Formula  Symmetry  Functional  Remark  Result
triclinic CoCuF7Sc  P-1  r2SCAN+U  -  largest atomic moment 2.61 μB; magnetisation 0.00 T; lead of parallel spins over the best other order -12 meV per magnetic atom
tetragonal CuFeNbO6  P42nm  r2SCAN+U  the magnetic order is undecided  largest atomic moment 3.84 μB; magnetisation 0.00 T; size of the spin polarisation at Fermi level 0.00 %; lead of parallel spins over the best other order -2 meV per magnetic atom